DFT results

HfSnSe₄, sheet by DFT-LDA -> WF 6.15 eV
VSnSe₄, sheet by GGA-PBE -> WF 5.37 eV
SnSTe, sheet, constrained to the MoSTe lattice by rev-vdW-DF2 (remark: doubtful) -> WF 6.41 eV
TiGePTe₂, sheet, isotropic in-plane strain of -1% by GGA-PBEsol (remark: doubtful) -> WF 4.86 eV
MoReS2Se2, sheet, +1.5% biaxial strain in its plane by PBE+SOC (remark: doubtful) -> WF 4.05 eV
TaSe₂, sheet, constrained to the TaS₂ lattice by GGA-PBE -> WF 4.59 eV
FeBr₂, sheet by MS2 -> WF 5.38 eV
Pd₅AlI₂, sheet by GGA-PBE -> WF 4.29 eV
MoTiSe₄, sheet by AM05 -> WF 4.94 eV
FeOCl, sheet by GGA-PBE (remark: not the ground state) -> WF 6.44 eV
HfTiS₂Se₂, sheet, uniaxial strain of +0.5% parallel to the shortest primitive vector by GGA-PBEsol (remark: doubtful) -> WF 5.43 eV
CoCrS2Br2, sheet, +0.8% biaxial strain in its plane by GGA-PBEsol (remark: doubtful) -> WF 5.60 eV
TiSe₂, sheet by GGA-PBEsol -> WF 5.34 eV
CuSnO₂, sheet, isotropic in-plane strain of +1.5% by GGA-PBEsol -> WF 5.35 eV
HfZrSe₂Te₂, sheet by GGA-PBEsol -> WF 5.06 eV
GeIn₂Te₄, sheet by WC -> WF 5.02 eV
HfZrTaSe₆, sheet, isotropic in-plane strain of -0.75% by GGA-PBEsol -> WF 4.98 eV
SnNb₂S₆, sheet by GGA-PBEsol -> WF 5.53 eV
HfNbS4, sheet by r²SCAN -> WF 5.45 eV
VSe₂, sheet, constrained to the VS₂ lattice by PW91 -> WF 4.89 eV
WMoO₆, sheet, isotropic in-plane strain of +2% by GGA-PBE (remark: doubtful) -> WF 8.61 eV
Nb₂S₃Se, sheet by GGA-PBEsol (remark: doubtful) -> WF 6.00 eV
TaSnS₄, sheet by GGA-PBEsol -> WF 5.56 eV
TiVSe₂Te₂, sheet, isotropic in-plane strain of -1% by GGA-PBEsol (remark: doubtful) -> WF 4.65 eV